reaction Ru(EtCp)2* → Ru(cyclo[C(CHCH3)CHCHCHCH])(EtCp)* + H* on Ru(0001) precovered with 1.3 (EtCp) per nm², supercell area of 1.59 nm² | harmonic transition-state theory on optB88-vdW//rev-vdW-DF2 (remark: the same calculation in rev-vdW-DF2 missed its lab check on clean surfaces' barriers; may be too fast, as any rise to the separated fragments isn't counted) | log10 of the forward rate constant in s⁻¹ (200 °C): 6.9 | log10 of the forward rate constant in s⁻¹ (300 °C): 8.0 | log10 of the forward rate constant in s⁻¹ (400 °C): 8.8
the reaction CH3NC(CH3)NC* → CH2NC(CH3)NC* + H* on Rh(111) | harmonic transition-state theory on r2SCAN+rVV10//rev-vdW-DF2 (remark: the same calculation in rev-vdW-DF2 missed its lab check on barriers; the slab's lower magnetic state isn't used) | log10 of the forward rate constant in s⁻¹ (200 °C): 8.5 | log10 of the forward rate constant in s⁻¹ (300 °C): 9.2 | log10 of the forward rate constant in s⁻¹ (400 °C): 9.6 | log10 of the backward rate constant in s⁻¹ (300 °C, per site at unit coverages): 6.2
CH₂OH(ads) → HCHO(ads) + H(ads) on the Mo(321) surface | harmonic transition-state theory on r2SCAN+rVV10//rev-vdW-DF2 (remark: the same calculation in rev-vdW-DF2 missed its lab check on barriers) | log10 of the forward rate constant in s⁻¹ (200 °C): 8.2 | log10 of the forward rate constant in s⁻¹ (300 °C): 9.0 | log10 of the forward rate constant in s⁻¹ (400 °C): 9.6 | log10 of the backward rate constant in s⁻¹ (300 °C, per site at unit coverages): -3.5